r2SCAN+rVV10 with HSE06 band edges predicts that tetragonal CuAlSe₂(101) deposited on orthorhombic CaNb₂O₄(100) has a valence offset (film less substrate) of -0.74 eV and a conduction offset (film less substrate) of -0.52 eV.
r2SCAN+rVV10 predicts that cubic CuBr(110) deposited on tetragonal ZnSnAs₂(110) (remark: not checked against measurements) has a valence offset (film less substrate) of 0.16 eV and a conduction offset (film less substrate) of 0.75 eV.
r2SCAN+rVV10 with HSE06 band edges gives sodalite-type Ca₄Al₆O₁₃(100) deposited on tetragonal Ba₂ZrO₄(001) a valence offset (film less substrate) of -1.09 eV and a conduction offset (film less substrate) of -0.10 eV.
r2SCAN+rVV10 with dielectric-dependent hybrid r2SCAN band edges predicts that cubic GaP(110) deposited on tetragonal InGaP₂(112) [zincblende (110)] (remark: not checked against measurements) has a valence offset (film less substrate) of -0.18 eV and a conduction offset (film less substrate) of 0.23 eV.
r2SCAN+rVV10 with HSE06 band edges predicts that tetragonal MgF₂(101) deposited on monoclinic Te₂O₅(001) has a valence offset (film less substrate) of -2.33 eV and a conduction offset (film less substrate) of 3.97 eV.
r2SCAN+rVV10 with HSE06 band edges gives C2/c SrSiO3(10-1) on Fm-3m CaO(100) a valence offset (film less substrate) of -1.92 eV and a conduction offset (film less substrate) of -0.78 eV.
r2SCAN+rVV10 with HSE06 band edges gives monoclinic Ta₂O₅(100) deposited on orthorhombic Ca₂Si(001) a valence offset (film less substrate) of -4.21 eV and a conduction offset (film less substrate) of -0.20 eV.
r2SCAN+rVV10 with HSE06 band edges predicts that tetragonal BaSrTi₂O₆(110) [perovskite (100)] deposited on trigonal BaMg₂Sb₂(0001) has a valence offset (film less substrate) of -3.30 eV and a conduction offset (film less substrate) of -1.16 eV.